Calculated properties

Compound	Space group	System	Theory	Remark	Calculated smallest direct gap [eV]
HgCd2S2Se	P3m1	-0.8% biaxial strain in the (0001) plane	WC	doubtful: the gap is so narrow that the bands may be crossed or inverted	0.091
cubic ZrHfCaBaO$_6$	F$\bar{4}$3m	-	r2SCAN	-	3.982